With rVV10, we obtain for SnPbSi$_2$Se$_6$ [P312] a softest optical mode frequency at q = 0 (negative if unstable) of 26.73 cm-1. With r2SCAN, we obtain for Ta$_2$VC$_3$ [P4/nmm] a formation energy from the elements of -0.7 eV per atom. Calculations on Ta5TiN6 [Imm2] with PBEsol yield a calculated energy band gap of 0.0 eV. Calculations on Hf$_3$TiSe$_5$Te$_3$ [P3m1] (at 8 gigapascals) with HISS yield a calculated energy band gap of 0.0 eV. With PBEsol, we obtain for K$_3$ClI$_2$ [P-3m1] a bulk elastic modulus of 14 GPa. With r2SCAN, we obtain for BaFeO$_3$ [Pm-3m] ((001) plane strained biaxially by -0.75%) a density of states N(E) averaged over approximately E$_F$ ± 0.2 eV of 0.133 states/eV per atom, a spin polarization around the Fermi energy of 65.66 %, a largest local magnetic moment (spin contribution) of 3.444 Bohr magnetons, a total energy per atom referenced to zero strain of 1.159 meV per atom and a mean in-plane stress (negative in compression) of -1.925 GPa. With OFR2, we obtain for ZrCoZn [Cmcm] (+1.6% [001] uniaxial strain) an atomic volume of 15 Å³ per atom. With vdW-DF2, we obtain for NiBi$_2$ [C2/m] (under uniaxial strain of +2.4% in the [001] direction, other dimensions fixed) a density of states N(E) averaged over approximately E$_F$ ± 0.2 eV of 0.493 states/eV per atom.